1. RbK₄AuBi₂ (space group R3̄m, rhombohedral): MACE-MPA-0+D3(BJ) (machine-learned potential) compression modulus 18 GPa
2. BiSbSTe2 (space group Cm): PET-OMAD-S+D3(BJ) (machine-learned potential) compression modulus 47 GPa
3. Ca2HfZrAs4 (space group P2/m): HSE06 hybrid DFT compression modulus 77 GPa
4. Ca₂Ga₂In (space group Immm, orthorhombic): PET-MAD-S 1.6 (machine-learned potential) compression modulus 42 GPa